DFT results

GaAl2Bi3 (Imm2), (010) surface, 6.7 Å film | r²SCAN | average nearest-neighbor distance: 2.753 Å | film thickness t from the outermost nuclear positions: 5.057 Å | shortest nearest-neighbor distance: 2.742 Å
CsI, (110)-oriented film, ca. 11 Å thick, outermost cesium exchanged for potassium | GGA-PBE | average nearest-neighbor distance: 3.611 Å | vertical distance between the top and bottom atoms: 7.894 Å | nearest-neighbour distance from a substitution site to the rest of the slab: 3.484 Å
ZrGeSb (P4/nmm), (101) surface, 10.4 Å film | GGA-PBEsol | average nearest-neighbor distance: 2.785 Å | film thickness t from the outermost nuclear positions: 9.297 Å | shortest nearest-neighbor distance: 2.602 Å
hexagonal Pt2Si, (10-10) face, 16.9-Å-thick slab | r²SCAN | average nearest-neighbor distance: 2.411 Å | film thickness t from the outermost nuclear positions: 15.15 Å | shortest nearest-neighbor distance: 2.292 Å
GaSb, (110)-oriented film, ca. 13 Å thick, outermost antimony exchanged for arsenic | GGA-PBE | average nearest-neighbor distance: 2.604 Å | vertical distance between the top and bottom atoms: 11.03 Å | nearest-neighbour distance from a substitution site to the rest of the slab: 2.502 Å
PdNiGeSi (Pmm2), (110) face, 7.0-Å-thick slab | GGA-PBEsol | average nearest-neighbor distance: 2.411 Å | film thickness t from the outermost nuclear positions: 4.747 Å | shortest nearest-neighbor distance: 2.355 Å
PtIr (R-3m), (11-20) face, 8.2-Å-thick slab | GGA-PBEsol | average nearest-neighbor distance: 2.628 Å | film thickness t from the outermost nuclear positions: 6.784 Å | shortest nearest-neighbor distance: 2.577 Å
BiYO3 (P3m1), (11-20) surface, 3.8 Å film | GGA-PBE | average nearest-neighbor distance: 2.149 Å | film thickness t from the outermost nuclear positions: 2.511 Å | shortest nearest-neighbor distance: 2.130 Å
Zr2CN (R-3m), (10-10) face, 4.7-Å-thick slab | GGA-PBEsol | average nearest-neighbor distance: 2.111 Å | film thickness t from the outermost nuclear positions: 4.703 Å | shortest nearest-neighbor distance: 2.012 Å
TaV2W3 (Cmmm), (010) face, 6.7-Å-thick slab | DFT-LDA | average nearest-neighbor distance: 2.622 Å | film thickness t from the outermost nuclear positions: 4.617 Å | shortest nearest-neighbor distance: 2.588 Å
CsCl-type RuAl, (110) face, 17.0-Å-thick slab | GGA-PBE | average nearest-neighbor distance: 2.593 Å | film thickness t from the outermost nuclear positions: 14.83 Å | shortest nearest-neighbor distance: 2.586 Å
MgCdCl4 (C2/m), sheet, 3 layers | PBE+D3(BJ) | average nearest-neighbor distance: 2.540 Å | vertical distance between the top and bottom atoms: 14.62 Å | average layer spacing d_avg: 5.872 Å
wurtzite InN (P6_3mc), (11-20) face, 7.0-Å-thick slab | DFT-LDA | average nearest-neighbor distance: 2.073 Å | film thickness t from the outermost nuclear positions: 5.305 Å | shortest nearest-neighbor distance: 2.037 Å
TaRu (R-3m), (11-20) face, 8.7-Å-thick slab | GGA-PBEsol | average nearest-neighbor distance: 2.631 Å | film thickness t from the outermost nuclear positions: 7.196 Å | shortest nearest-neighbor distance: 2.537 Å
AuCu2Sn (Ama2), (100) face, 6.5-Å-thick slab | GGA-PBEsol | average nearest-neighbor distance: 2.636 Å | film thickness t from the outermost nuclear positions: 4.935 Å | shortest nearest-neighbor distance: 2.525 Å
NaAgClBr (R3m), (11-20) face, 4.1-Å-thick slab | GGA-PBEsol | average nearest-neighbor distance: 2.619 Å | film thickness t from the outermost nuclear positions: 2.983 Å | shortest nearest-neighbor distance: 2.601 Å